First-principles data

Within r2SCAN meta-GGA, Ti replacing Ga, plus added H, near the interface of an amorphous HfO2 layer on amorphous InGaZnO4 (in the amorphous InGaZnO4, 2.9 Å away from interface 1) (remark: one site in one model; not checked against measurements) is found to have a binding energy of H relative to a free H atom (positive if bound), Fermi level at the VBM of amorphous InGaZnO4 of 4.30 eV, an energy released on binding a free H atom, with the Fermi level at mid-gap of amorphous InGaZnO4 of 3.54 eV and a binding energy of H relative to a free H atom (positive if bound), Fermi level at the CBM of amorphous InGaZnO4 of 2.79 eV.
Within HSE06 hybrid DFT, substitutional Pb on the Sn site in freestanding 1T-SnSe2 monolayer (remark: such sites, shapes and spins missed their lab check) is found to have a net spin polarization N_↑ − N_↓ in the 0 charge state of 0.0 μB, a nearest-neighbour Pb–Se distance in charge state 0 of 2.78 Å, a Bader net charge on lead in charge state 0 of 1.12 e, a net spin polarization N_↑ − N_↓ in the -1 charge state of 1 μB, a nearest-neighbour Pb–Se distance in charge state -1 of 2.88 Å and a Bader net charge on lead in charge state -1 of 1.02 e.
oxygen interstitial close to the amorphous HfO2/amorphous Al2O3 interface (a-Al2O3 side, 1.7 Å from interface 1, nearest neighbors 2 Al and 1 Hf (q = +2), 3 Al (q = -2)) was studied in HISS (remark: one site in one model; a metastable level in HSE06; includes a wider rearrangement of the stack; its depth differs with its charge; the same calculation in HSE06 missed its lab check), where its defect level (-1/-2) above EV of a-HfO2 equals 2.15 eV.
Within HSE06 hybrid DFT, ZrO2:(V,N) in the polar Pca2₁ phase, 3.12% cation-site V and 1.56% anion-site N (zero external stress, one Zr31VO63N SQS supercell, one domain, index 1 for the long axis and 3 for the polar axis, pointing along P relative to fluorite) (remark: not checked against measurements; functionals disagree widely) is found to have an e33 of -1.43 C/m².
Migration of the Cl interstitial in Ag (space group Fm-3m) (at the highest-energy saddle point for 3D diffusion, Cl coordinated by 4 Ag) was studied in r2SCAN meta-GGA, where its QTAIM atomic charge q(Cl) equals -0.51 e and its volume of the Cl atom's Bader basin equals 17.0 Å3.
the elementary step MoO2Br2* → MoO2Br* + Br* on NH-covered Mo(321) with 12.6 preadsorbed NH per nm² (simulation cell of 1.11 nm² in the surface plane) was studied in harmonic transition-state theory on RPBE//rev-vdW-DF2 (remark: may be too fast, as any rise to the separated fragments isn't counted), where its log10 of the reactive sticking coefficient at 300 °C, neglecting site blocking by the layer equals 0.0.
Within DFT (PBEsol), the Σ5 (310)[001] symmetric tilt coincidence-site-lattice boundary in CsCl-type RuAl with Al occupying the Ru site (one antisite atom per 0.84 nm²) (remark: not checked against measurements) is found to have a min E_seg vs. substitutional solute in bulk RuAl (E_seg < 0: segregation favored) of -1.07 eV.
interstitially incorporated Pd in amorphous Ti42Si8N50 (atom relaxed after insertion at the largest voids, unweighted mean over sites) was studied in r2SCAN meta-GGA (remark: a learned potential made the glass), where its Bader effective charge of Pd at the easiest hop's saddle, positive for electron loss equals -0.27 e, its V_Bader(Pd) at the lowest-barrier saddle point equals 20.6 Å3, its magnetic moment of Pd at the easiest hop's saddle equals 0 μB and its distance between Pd and the closest neighboring atom at the saddle point of the lowest-barrier jump equals 2.16 Å.
An N atom (in a molecule with no bond to the surface; bonded to 2 C and Ta; N-C 1.44 to 1.45 Å, N-Ta 2.04 Å; one of 4 alike) of intact adsorbed Ta(NMe2)5 on Si(100)-(2×1), with one H on each dimer atom (coverage 0.85 per nm²) was studied in r2SCAN on r2SCAN+rVV10 geometries, where its initial-state Bader charge of N (no core hole) equals -1.26 e, its Bader charge of N with the core hole (hole charge included) equals -1.20 e, its gain in QTAIM electron population of the adsorbate due to the core hole (exaggerates the charge transfer) equals 0.09 and its spread of initial-state N 1s binding-energy shifts over like sites (maximum minus minimum) equals 0.10 eV.
Within LAK on r2SCAN geometries, an O atom (bonded to 3 In; 2.45 Å from the defect) at an O vacancy holding two H (charge +2; as one H on metal and a hydroxyl; the missing O was bonded to 2 In and 2 Ga; nearest metals Ga at 2.0 Å, In at 2.3 Å, Ga at 2.3 Å, In at 3.0 Å and In at 3.3 Å) in amorphous In-Ga oxide (In:Ga = 1:1) (remark: such values missed their lab check; a learned potential made the glass) is found to have a ¹⁷O quadrupole coupling constant (C_Q) of 3.82 MHz.
interstitial H in amorphous InGaZnO4 (168-atom sample no. 7) was studied in HSE06 (relaxed in HSE06) + transition-state theory with r2SCAN prefactors (remark: a learned potential made the glass; the activation energy is too high, to judge by measurements), where its Arrhenius activation energy of the defect diffusivity (q = +1, 100–400 °C) equals 1.03 eV and its lg(D0 / cm² s⁻¹), charge state +1, Arrhenius fit over 100–400 °C equals -1.7.
the second transition state in the aqueous cleavage of the Si-O bond of Si(CH3)(OH)2-OSiH3 (a cluster model of a low-k organosilicate) by HF2⁻ (1 further explicit water, etchant at 1 mol/L, associative path; at this point: Si-O breaks and H transfer) was studied in B3LYP-D4/C-PCM, where its distance between the central Si and the leaving O equals 2.185 Å and its imaginary frequency (absolute value) equals 87 1/cm.
(Na, Ta) co-substituted perovskite BaTiO3 (4 Na on Ba sites and 4 Ta on Ti sites per 8 formula units) (one SQS realization, stress-free, space group Cc, pseudocubic lattice axes a ≤ b ≤ c, monodomain at 0 K, mechanically clamped) was studied in DFT (PBEsol) (remark: the same calculation in r2SCAN+rVV10 missed its lab check; the cell is polar, so this may be a frozen ferroelectric's response), where its mean static relative permittivity equals 115, its εs along a equals 126, its static dielectric constant along b equals 109 and its total (ionic + electronic) dielectric constant in the c direction equals 109.
the exchange reaction SnH2Cl2(g) + AlH3(g) → SnH3Cl(g) + AlH2Cl(g) was studied in r2SCAN-D4//ωB97X-D3(BJ) (remark: not checked against measurements; part of the path wasn't followed, so the barrier may be higher), where its enthalpy of the singlet transition state relative to the separated reactants at 298 K equals -63.0 kJ/mol.
Within r2SCAN+rVV10, O on B's site beside O on N's site in free-standing monolayer h-BN is found to have an equilibrium charge state at midgap of 0.00 e.
V_O–S complex near the a-HfO2/a-In2O3 interface (in the amorphous In2O3, 0.6 Å away from interface 1) was studied in r2SCAN meta-GGA (remark: one site in one model; a lower state of another sort isn't counted; a lower structure may be missing; the passivant doesn't stay bonded at the defect; includes a wider rearrangement of the stack; not checked against measurements), where its binding energy of S relative to a free S atom (positive if bound), Fermi level at the VBM of amorphous In2O3 equals 6.90 eV and its energy released on binding a free S atom, with the Fermi level at mid-gap of amorphous In2O3 equals 4.65 eV.